At the B3LYP-D4/C-PCM level, the second transition state in the aqueous cleavage of the Ge-Ge bond of GeH(GeH3)(OH)-GeH3 (a cluster model of germanium) by HF with H3O⁺ (3 further explicit waters, etchant at 1 mol/L, its parts already together, associative path; at this point: Ge-Ge breaks) shows a r(Ge–Ge_leaving) of 3.248 Å and an imaginary frequency magnitude of 52 cm-1.